Calculated properties

[r2SCAN+rVV10] α-AlF3(01-12) at the pentacoordinated surface site, top Al atom (originally bonded to 5 F) carrying 3 dmae (the surface has 3 F fewer; dmae = 2-dimethylaminoethoxide), 1.92 nm² supercell (remark: a state may be metastable; crowded by its periodic images): Bader charge of the Al atom = 2.62 e, total Bader charge on the ligands = -2.38 e, displacement of the Al atom away from the surface = 0.26 Å, shortest bond distance from the Al atom to the surface = 1.75 Å, residual coordination number of the Al atom to the surface = 2